Simulation summary

With r²SCAN+rVV10, we obtain for PdTeI (#131) a density ρ of 6.81 g cm⁻³, a decomposition energy (negative if stable) of -36 meV atom⁻¹, a crystal binding energy relative to isolated atoms of 3.15 eV/atom and an electronic density of states at the Fermi level N(EF) of 0.31 per eV per atom.
In the lab, FeTa2O6 (tapiolite, P42/mnm) shows a density of 7.9 g/cm³. With PBE, we obtain for ferrous tantalate (#70) a density ρ of 7.31 g cm⁻³, a decomposition energy (negative if stable) of 53 meV atom⁻¹, a crystal binding energy relative to isolated atoms of 6.83 eV/atom and an electronic density of states at the Fermi level N(EF) of 0.29 per eV per atom.
Experimentally, Cu2S (chalcocite, orthorhombic) has a density of 5.6 g/cm³. Experimentally, Cu2S (phase not stated) has a cohesive energy of 3.55 eV per atom (heats of formation). Calculations on dicopper sulfide (#224) with r2SCAN yield a density ρ of 4.47 g cm⁻³ and a crystal binding energy relative to isolated atoms of 3.70 eV/atom.
Calculations on MnLi2F4 (#139) with r²SCAN+U yield a density ρ of 3.20 g cm⁻³ and a decomposition energy (negative if stable) of 83 meV atom⁻¹.